Simulation summary

Crystal  Case  Method  Lattice thermal conductivity κ_L [W/m·K]  Lattice thermal conductivity without isotope scattering [W/m·K]  Phonon thermal conductivity for a grain size of 100 nm [W/m·K]  Lattice heat diffusivity [mm²/s]  C_V [MJ/(m³ K)]  Anharmonic phonon linewidth as a percentage of phonon frequency (weighted by heat capacity)
beta-hafnium oxide phosphate  600 K  r2SCAN meta-GGA  3.1  3.1  2.5  1.1  2.75  3.8